First-principles data

At the harmonic transition-state theory on r2SCAN+rVV10//rev-vdW-DF2 level, the carbon-depositing step COH* → OH* + C* on the (111) face of nickel (remark: the same calculation in rev-vdW-DF2 missed its lab check on barriers) shows a lg(k$_{fwd}$/s⁻¹) at 200 °C of -5.6, a lg(k$_{fwd}$/s⁻¹) at 300 °C of -2.4, a lg(k$_{fwd}$/s⁻¹) at 400 °C of -0.2 and a log10(k$_{rev}$/s⁻¹) at 300 °C, per site at unit coverages of -1.8. According to r2SCAN+rVV10, wurtzite AlN with Sr on 8.33% of the cation sites and Sn on 8.33% of the cation sites (stress-free, one quasi-random Al40Sr4Sn4N48 cell) has an average Bader charge of Al of 2.49 e, an average Bader charge of Sr of 1.41 e, an average Bader charge of Sn of 2.04 e and an average Bader charge of N of -2.36 e. At the LAK with a full core hole on r2SCAN geometries level, an O atom (of a hydroxyl; neighbours Zn at 2.09 Å (which has 4 O), In at 2.18 Å (5 O), In at 2.23 Å (5 O); H at 1.027 Å; 1.03 Å from the defect) at interstitial H (charge +1; as a hydroxyl; nearest metals In at 2.4 Å, In at 2.6 Å, Zn at 2.8 Å, Zn at 2.8 Å and Ga at 2.8 Å) in melt-quenched amorphous InGaZnO$_4$ (quench rate 270 K/ps) (remark: such values missed their lab check; a learned potential made the glass) shows a defect-induced shift of the same atom's O K-edge onset of 1.92 eV and a shift of the intensity-weighted mean energy of the O K-edge absorption vs. the same atom with the defect absent of 0.95 eV. At the PBE0-D3(BJ) on r2SCAN+rVV10 geometries level, one H2 molecule in P2O5-SiO2 glass with an atomic ratio Si:P of 8:1 (model composition Si$_{32}$P$_4$O$_{74}$) (lowest-energy site in one cell, centered 3.06 Å from the nearest atom of the pristine glass, shortest contact H–O 2.70 Å) (remark: not checked against measurements; the glass is a bond-switching model) shows an E$_{sol}$ (vs. free gas, < 0 if bound) of -0.15 eV. According to ωB97M-V with measured sublimation enthalpies and rev-vdW-DF2's formation energy of the solid, the reaction 2 Rh(acac)(CO)2(g) + 5 Al(CH3)3(g) → Rh2Al5(s) + 2 CH3CCC(CH3)O(g) + 13/2 C2H2(g) + 6 CO(g) + 17 H2(g) (acac: acetylacetonate) (remark: this method missed its lab check) has a heat of reaction at 298 K (ΔH) of 21.57 eV. At the HSE06 on r2SCAN geometries level, an O atom (bonded to 2 In, 1 Ga and 1 Zn; 3.83 Å from the defect) at an O vacancy holding one H (charge +1; as H on metal; the missing O was bonded to 3 In; nearest metals In at 2.1 Å, In at 2.1 Å, In at 2.1 Å, Ga at 3.5 Å and In at 3.8 Å) in amorphous In-Ga-Zn oxide (In:Ga:Zn = 3:1:1) (remark: such values missed their lab check; a learned potential made the glass) shows a ¹⁷O C_Q of 2.72 MHz. According to ωB97M-V//ωB97X-D3(BJ), gaseous RhCp(py)⁺ (rearranged, cation of: (cyclopentadienyl)(pyridine)rhodium) has a ground-state spin multiplicity (2S + 1) of 2. At the DFT (r2SCAN) level, Rh [#225] (relaxed shear on the (111) plane in the [11$\bar{2}$] direction at a fixed hydrostatic pressure of −2 GPa, stress and strain measured from equilibrium at that pressure) shows a length of the most stretched Rh–Rh bond at 0% shear strain of 2.694 angstrom, a length of the most stretched Rh–Rh bond at 1.4% shear strain of 2.711 angstrom, a length of the most stretched Rh–Rh bond at 3.5% shear strain of 2.737 angstrom, a length of the most stretched Rh–Rh bond at 7% shear strain of 2.785 angstrom, a length of the most stretched Rh–Rh bond at 10.5% shear strain of 2.838 angstrom and a length of the most stretched Rh–Rh bond at 12.2% shear strain of 2.867 angstrom. According to hybrid DFT (HSE06), host O atom near the interface of a-SiO$_2$ on a-InGaZnO$_4$ (model 2) (6.4 Å into the amorphous InGaZnO4 from interface 2, total charge +1, reaction: O-H → H on another O, sought towards the channel's middle) (remark: one path at one site in one model; may include a change elsewhere in the stack; not checked against measurements) has a forward reaction barrier of 0.13 eV. According to rev-vdW-DF2, the reaction SiF3N(CH3)2* → N(CH3)2* + SiF3* on Si-terminated NiSi2(111) (remark: this method missed its lab check) has an activation energy from the adsorbed reactant of 0.67 eV and a TS energy vs. gas-phase reactant of 0.18 eV. According to LAK on r2SCAN geometries, an O atom (bonded to 3 In and 1 Zn; 2.84 Å from the defect) at an O vacancy (charge +2; the missing O was bonded to 1 In and 2 Zn; nearest metals Zn at 2.2 Å, In at 2.6 Å, Zn at 2.9 Å, Zn at 3.2 Å and In at 3.2 Å) in non-crystalline In–Ga–Zn oxide with [In]:[Ga]:[Zn] = 3:1:2 (remark: such values missed their lab check; a learned potential made the glass) has a ¹⁷O C_Q of 3.19 MHz. At the r2SCAN+rVV10 level, polar orthorhombic (Pca21) Hf$_{0.5}$Zr$_{0.5}$O$_2$ with Al on 6.25% of the cation sites and compensating vacancies on 1.56% of the O sites ((111) film, +1% biaxial strain, Hf$_{15}$Zr$_{15}$Al$_2$O$_{63}$ SQS cell, homogeneous polarization switching with polar and spacer layers interchanged) (remark: not checked against measurements; the band's highest image may be no saddle; another path to the same state is lower) shows an activation barrier for ferroelectric switching of 60.9 meV per formula unit. According to harmonic transition-state theory on r2SCAN+rVV10//rev-vdW-DF2, Al(CH$_3$CH(CH$_2$)CH$_3$)3* + NiCl$_2$* → Al(CH$_3$CH(CH$_2$)CH$_3$)3Cl* + NiCl* on the Al/Ni-terminated NiAl(110) surface (remark: the same calculation in rev-vdW-DF2 missed its lab check on barriers; DFT didn't follow the whole path) has a log10 of the forward rate constant in s⁻¹ at 200 °C, per site at unit coverages of 4.8, a log10 of the forward rate constant in s⁻¹ at 300 °C, per site at unit coverages of 6.2, a log10 of the forward rate constant in s⁻¹ at 400 °C, per site at unit coverages of 7.2 and a log10(k$_{rev}$/s⁻¹) at 300 °C, per site at unit coverages of 9.7. At the hybrid DFT (HSE06) level, Zn migration by the interstitial mechanism in C [Fd-3m] (path: the lowest for long-range travel, charge +2) shows a migration barrier of 0.92 eV. At the transition-state theory on r2SCAN+rVV10 level, the reaction Ga(CH3)3(g) + H* → Ga(CH3)2* + CH4(g) (exchange with a surface group; the two bonds swap partners) at a surface Si atom on H:Si(110) surface (1.25 nm² supercell) (remark: not checked against measurements) shows a log10(k/s⁻¹) from the adsorbed state at 800 °C of 6.1 and a log10(k/s⁻¹) from the adsorbed state at 1000 °C of 7.0. According to PBE0-D3(BJ)//ωB97X-D3(BJ), the gas-phase dissociative ionization e⁻ + Pt(CO)2(CNMe) → Pt(CO)2⁺ + CNMe + 2 e⁻ (CNMe: methyl isocyanide) (remark: not checked against measurements) has a thermodynamic energy threshold E$_{thr}$ at 0 K of 10.33 eV. At the HSE06-D3(BJ)//r2SCAN+rVV10 level, bis(ethylcyclopentadienyl)ruthenium adsorbed on a full inhibitor layer of 1,2,4-triazole (bound by triazole + NH2* → C2H2N3* + NH3; 3.4 per nm²) on amorphous Si$_3$N$_4$ with 4.3×10¹⁴ cm⁻² NH$_2$ and 4.3×10¹⁴ cm⁻² NH (1.16 nm² supercell) (remark: not checked against measurements; one patch of a glass that a learned potential made; the slab has a lower form) shows an energy of molecular adsorption, with negative values meaning bound of -0.95 eV. At the RPBE//r2SCAN+rVV10 level, the reaction PH3(g) → PH2* + H* (dissociative adsorption) at the two atoms of one dimer (bare Si and bare Si) on clean Si(001)-2×1 with one Sn atom just underneath the site (2.36 nm² surface cell) (remark: not checked against measurements; the adsorbed state is at another site) shows an adsorption energy before reaction, E(adsorbed) − E(separated) of -0.71 eV. At the DFT (PBEsol) level, wurtzite AlN with Dy on 25% of the cation sites (stress-free, one quasi-random Al36Dy12N48 cell, single domain) (remark: not checked against measurements) shows an elastic constant C$_{11}$ of 271 GPa, an elastic constant C$_{12}$ of 130 GPa, an elastic constant C$_{13}$ of 117 GPa, an elastic constant C$_{33}$ of 246 GPa and an elastic constant C$_{44}$ of 79 GPa. According to PBE0-D3(BJ)/SMD//B3LYP-D4 with no outer waters, the aqueous conversion of [SbF(OH)4]²⁻ (distorted square pyramidal, singlet) to [SbOF(OH)2]²⁻ (seesaw, singlet) (H₂O(l) used to balance the equation) (remark: not checked against measurements) has a ΔG° at 25 °C of -0.5 kJ/mol. According to TASK on r2SCAN+rVV10 geometries, a shorted metal-ferroelectric-metal structure of Pca2_1 Hf$_{0.5}$Zr$_{0.5}$O$_2$(001) with Mo(110) as top and bottom electrodes (8 cation planes thick, ordered alloy, bcc Mo strained to fit the film, abrupt single-domain model, polarization counted from cubic fluorite, with 1/2 O removed for each outermost cation at its top interface, at the top electrode) (remark: the same calculation in r2SCAN+rVV10 missed its lab check; includes any change in the interface's bonding) has a switching-induced shift of the electron injection barrier (P away from minus toward the electrode) of 0.57 eV. According to r2SCAN ΔSCF on r2SCAN+rVV10 geometries, a surface Co atom (bonded to 7 Si, and to Cl of the adsorbate; 0.5 Å below the adsorbate-free surface's top heavy atom) beside reacted SiHCl3 (split into Cl2Si (on Co and Si), H (on Si) and Cl (on Co and Si)) on Si-terminated bare CoSi$_2$(111) surface (outermost trilayer Si-Co-Si) (adsorption density 0.91 nm⁻²) (remark: its lab check passed, but had no case like this; its calibration, in a metal, may not carry over; other products may be lower) has a Co 2p3/2 BE (vs. E$_F$, one-point calibration to experiment) of 778.25 eV. According to PBEsol on r2SCAN geometries, Ga on Sc's site at the superlattice intrinsic stacking fault on (111) in Al$_3$Sc [#221] (R = 1/3[$\bar{1}$$\bar{1}$2]) (remark: not checked against measurements) has a segregation energy at the site closest to the fault plane (negative = bound) of -0.389 eV. According to r2SCAN ΔSCF on r2SCAN+rVV10 geometries, a C atom (bonded to H and 2 C, and to Ni of the surface; one of 2 alike) of intact adsorbed CoCp(CO)2 on pristine (010) facet of Pnma NiSi (smallest lattice constant b) (adsorption density 0.89 nm⁻²) (remark: not checked against measurements; the thin slab distorts; the surface is metastable, as it has a lower form; partly dissociated, with a bond stretched by over 18%; a bond of the surface opens) has a core-level C 1s binding-energy shift (relative to C bonded to H, 2 C and Co in gaseous CoCp(CO)2, after adding the adsorbate-free surface's work function) of -2.33 eV, an initial-state part of the C 1s shift (relative to C bonded to H, 2 C and Co in gaseous CoCp(CO)2, after adding the adsorbate-free surface's work function) of 0.39 eV and a final-state (screening) part of the C 1s shift (relative to C bonded to H, 2 C and Co in gaseous CoCp(CO)2, after adding the adsorbate-free surface's work function) of -2.72 eV.